Computed values

HgCd2Mg2Te5 in R3m, rhombohedral (pressure: 1.5 GPa) was studied in r2SCAN, where its volume equals 34 Å³/atom.

Within PBEsol, Hg2SiS4 in I-4, tetragonal is found to have a volume of 22 Å³/atom.